{"compound": "amorphous Si₃₆N₂₂C₂₈H₅₄ (SiCN:H, [H] = 39 at.%)", "system": "reaction Si-C + H2O → Si-OH + H-C of one molecule with one Si-C bond, one representative bond, no molecule present yet, d(Si–C) = 1.89 Å, attacked Si bound to 3 N + 1 C, leaving C to 2 H + 2 Si, angles to the bond at C = 107°, 110°, 115°", "method": "r2SCAN+rVV10", "remark": "the glass is a bond-switching model", "Bader effective charge of the Si being attacked [e]": 3.00, "QTAIM charge of the leaving C atom [e]": -1.45}